crystal & symmetry & case & functional & d(Ga–As) of the most stretched bond at shear strain γ = 38.5% [Å] & d(Ga–As) of the most stretched bond at shear strain γ = 42% [Å] & d(Ga–As) of the most stretched bond at shear strain γ = 43.8% [Å] & d(Ga–As) of the most stretched bond at shear strain γ = 44.6% [Å] \\
\hline
As1 Ga1 & F-43m, #216 & ordered alloy with Si substituting for 1 of 8 Ga atoms, neutral Ga$_{7}$SiAs$_{8}$ supercell, space group F-43m, (111)[11-2] shear, all other stress components relaxed & r2SCAN & 2.615 & 2.644 & 2.674 & 2.740 \\